First-principles data

1T-HfSe₂ (P3̄m1, #164), +1.5% axial strain in the [0001] direction | vdW-DF2 | volume 28.5 Å³ per atom
HfPtMn (I4mm) | PET-OMat-S (machine-learned potential) | Debye temperature (elastic) 246.0 K
Y₅Ti₃N₈ (R3̄m, #166), -0.8% axial strain in the [11̄00] direction | PET-OMat-S (machine-learned potential) | elastic strain energy 0.787 meV/atom | axial stress under uniaxial loading (tensile positive) -2.477 GPa
PbGe2Br6 (C2/m) | DFT-HSE06 | calculated lowest direct band-gap energy E_dir 3.054 eV | median energy of optical transitions 5.950 eV
LuVPO (Pmma, #51), at the lattice parameters of LuVAsO | DFT-HSE06 | net magnetic moment μ 0.00 μ_B/atom
MoRuCoAl (Pmmm, #47) | PBEsol+DMFT | largest lasting magnetic moment of any d shell in the paramagnetic regime 0.791 Bohr magnetons | max. instantaneous d moment 1.772 Bohr magnetons | quasiparticle mass enhancement 2.021
Co₂PtNiN (P4/mmm, #123), under 10 GPa pressure | M06-SX | largest local spin magnetic moment μ_spin 2.020 Bohr magnetons
MnZrO₃ (R3c, #161), (0001) in-plane biaxial strain of -0.75% | MS2 | net magnetic moment μ 0.00 μ_B/atom
ZrPtGe₄ (P2/m, #10) | DFT-r2SCAN (remark: doubtful: it relaxed to a cell whose proportions differ from the given one's by over 8%) | volume 19.1 Å³ per atom
CsCl-type LaIn (Pm3̄m, #221) | MACE-MPA-0 (machine-learned potential) | longitudinal sound velocity vl (polycrystalline) 3.128 km/s | transverse acoustic velocity vT in polycrystalline form 1.451 km/s | Debye temperature (elastic) 155.0 K
orthorhombic Sb₂O₃ (Pccn, #56) | HSE06@PBE | calculated band gap 2.84 eV; vs observed: optical gap 3.3 eV (orthorhombic)
Tl2MnF4 (I4/mmm) | N12 | net magnetic moment μ 0.71 μ_B/atom